First-principles data

formula; symmetry; system; functional; computed smallest direct gap [eV]
TeI4; I41/amd; +1.5% uniaxial strain along [001]; LDA; 1.357